- MoOCl4* + B* → MoOCl3* + BCl* on Mo(321): rev-vdW-DF2 (remark: this method puts whole depositions too far uphill) reaction energy for separately adsorbed reactants and products -0.86 eV
- rhombohedral ordered PbZr0.5Ti0.5O3 [R3m, No. 160], Pb-site C (C(Pb)), on the 3a site with 9 O neighbours at a mean 2.77 Å, in the growth that favours it most, with chemical potentials relative to the elements of -0.09 eV for C and 0 eV for Pb: r2SCAN with HSE06 band edges (remark: not checked against measurements) formation energy (charge +2, Fermi level at VBM) -1.80 eV, formation energy (charge 0, Fermi level at VBM) 3.76 eV, formation energy (charge -1, Fermi level at VBM) 7.52 eV, formation energy (charge -3, Fermi level at VBM) 12.57 eV, ΔHf (EF = E_VBM + Eg/2) 2.08 eV
- aqueous-phase reaction between HCl and Si(OH)(SiH3)3 forming SiCl(OH)(SiH3)2 and SiH4, undissociated molecules at 1 mol/L in pure water, no explicit solvent: ωB97M-V/C-PCM//B3LYP-D4 (remark: checked against only a few measurements) ΔG at 25 °C -104.5 kJ mol⁻¹
- the gas-phase reaction Cr(dmp)3 → Cr(dmp)2 + dmp, dmp: 3-dimethylaminopropyl: PBE0-D3(BJ) (remark: not checked against measurements) BDE at 298 K 148.7 kJ mol⁻¹, molar reaction entropy Δ_rS_m at 298 K and 1 bar 246 J/(mol K)
- pre-reaction complex of the gas-phase oxidative addition CuI + HCl → CuHClI, singlet: PBE0-D3(BJ)//ωB97X-D3(BJ) (remark: not checked against measurements) relative enthalpy ΔH at 298 K (isolated reactants taken as zero) -70.8 kJ mol⁻¹
- protolysis reaction TiF4(g) + (CH3)3CNH2(g) → Ti((CH3)3CNH)F3(g) + HF(g): PW6B95-D3(BJ)//ωB97X-D3(BJ) (remark: the same calculation in ωB97M-V missed its lab check on transition metals' reaction enthalpies) ΔH_rxn at 298 K 70.6 kJ mol⁻¹
- wurtzite GaN [P63mc], vacancy of Ga next to a vacancy of N, charge -1, spin 1/2, about C1 symmetry, nucleus: Ga with 4 N at 1.85 to 1.98 Å, 3.87 Å from the atom with the most spin: HSE06 ⁶⁹Ga quadrupole coupling constant -28.4 MHz, quadrupolar asymmetry parameter ηQ 0.10, net spin within the atom's Voronoi cell -0.001 electrons, integrated p spin density inside the atomic PAW sphere -0.001 electrons
- rutile TiO2 with 2 Ga for Ti and 1 O vacancy in 8 formula units, lowest arrangement found, (101) film clamped to the lattice of RuO2, space group P1, the ideal rutile cell's axes, single domain at 0 K and fixed strain: LDA (remark: the same calculation in r2SCAN+rVV10 missed its lab check; for one orientation of the dopants; r2SCAN+rVV10 missed a lab check of how strain shifts anatase's soft mode; undoped rutile TiO2 comes out much too soft) polarisation response to a 1 MV/cm field normal to the film, in the more polarisable sense 6.89 μC cm⁻², stored energy density U (E = 1 MV/cm, out of plane, softer polarity) 3.45 J/cm³